Computed values

When EtCOOH adsorbed on bare CoSi2(111), ending in a Si-Co-Si trilayer (coverage 0.91 per nm², intact) is calculated with r²SCAN+rVV10 (remark: at best metastable, as a reacted form is lower in r2SCAN+rVV10), the shortest bond from adsorbate O to surface Si is 1.81 Å, the largest change in C-O bond length on adsorption is -0.069 Å, the largest change in O-H bond length on adsorption is 0.058 Å and the largest change in C-C bond length on adsorption is -0.014 Å.

When the gas-phase ion-pair formation e⁻ + MoCl2(CO)3 → MoCl2(CO)2⁻ + CO⁺ + e⁻ is calculated with ωB97M-V//ωB97X-D3(BJ) (remark: not checked against measurements; a ground state's spin is unsure), the thermochemical threshold energy at 0 K is 12.24 eV.

We ran detailed balance with unit sticking on rev-vdW-DF2 on NH3 adsorbed on Ir(211) (remark: this method missed its lab check on binding energies) and found that its log10 of the desorption rate constant in s⁻¹ (200 °C) is 1.0, its log10 of the desorption rate constant in s⁻¹ (300 °C) is 3.4 and its log10 of the desorption rate constant in s⁻¹ (400 °C) is 5.2.

We ran PBEsol (partly with r²SCAN force constants) + T-matrix and Boltzmann transport on a substitutional calcium impurity in diamond (C) (charge -2, no free-carrier scattering, 1e20 defects/cm³) (remark: the same calculation in r2SCAN missed its lab check on dopants that give free carriers; from a small supercell, whose images affect the defect strongly) and found that its mean phonon-defect scattering rate (4 THz) is 1500 ns⁻¹, its mean phonon-defect scattering rate (6 THz) is 23 ns⁻¹, its mean phonon-defect scattering rate (8 THz) is 27 ns⁻¹, its mean phonon-defect scattering rate (12 THz) is 77 ns⁻¹, its mean phonon-defect scattering rate (16 THz) is 170 ns⁻¹ and its mean phonon-defect scattering rate (24 THz) is 130 ns⁻¹.

When the H⁻ + SiHClBr⁺ ion-pair channel of gas-phase SiH2ClBr under electron impact is calculated with B2GP-PLYP-D3(BJ)//ωB97X-D3(BJ) (remark: not checked against measurements), the thermochemical threshold energy at 0 K is 10.91 eV.

We ran r²SCAN+rVV10 on the reaction Si2H6(g) → Si2H5* + H* (dissociative adsorption) at the two atoms of one dimer (bare Si and bare Si) on Br-terminated Si(001)-(2×1) except at the reaction site (2.36 nm² cell) and found that its zero-point correction to the activation barrier (from the adsorbed state) is -0.02 eV, its zero-point correction to the transition-state energy (relative to the separated reactants) is 0.02 eV, its zero-point correction to the adsorption energy before reaction is 0.04 eV and its zero-point correction to the reaction energy (from the separated reactants to the product) is 0.07 eV.

When missing O atom near the interface of an Al2O3 film on Si(001) (6.7 Å into the amorphous Al2O3 from interface 1, the upper (001) face of Si against Al2O3, at a site bonded to 3 Al, Fermi level at the VBM of Si, against O2 molecules) is calculated with HISS (remark: one site in one model; includes a wider rearrangement of the stack; not converged with the cell's size; a lower structure may be missing; not checked against measurements), the formation energy (charge +2) is 4.48 eV.

When Co(0001) with adsorbed CoH(PF3)2 is calculated with RPBE//rev-vdW-DF2 (remark: the same calculation in rev-vdW-DF2 missed its lab check; some starts fell apart, so it may be short-lived), the formation energy (against Co(s), HF(g), PH3(g) and H2(g)) is -2.73 eV.